First-principles data

compound, case, theory, remark, ¹⁷O quadrupole coupling C_Q (eQV_zz/h) [MHz]
amorphous InGaZnO4 of low density (4.75 g/cm³), "O atom (bonded to 1 In and 2 Ga; 2.09 Å from the defect) at an O vacancy (charge +2; the missing O was bonded to 2 In, 1 Ga and 1 Zn; nearest metals Ga at 2.1 Å, In at 2.2 Å, In at 2.7 Å, Zn at 2.9 Å and Ga at 3.1 Å)", LAK on r2SCAN geometries, such values missed their lab check; a learned potential made the glass; includes a lasting rearrangement of the glass, 4.76